Computed values

With r2SCAN meta-GGA, we obtain for the (110) surface plane of CuAuNi2 in P4mm, no. 99 (3.8 Å thick film) (remark: doubtful) a magnetic moment per atom of 0.35 Bohr magnetons per atom.
With MGGAC, we obtain for Cs2UBr6 (cesium hexabromouranate(IV)) in Fm-3m, no. 225 a magnetic moment per atom of 0.22 Bohr magnetons per atom.
Calculations on U2Pt2In in P4/mbm with PBEsol+D3(BJ)-ATM (remark: not the ground state) yield a magnetic moment per atom of 0.63 Bohr magnetons per atom.
With DFT (PBEsol), we obtain for a (001) surface slab of CuBa2P2O8 (~13 Å thick, outermost O replaced by Se) a magnetic moment per atom of 0.08 Bohr magnetons per atom.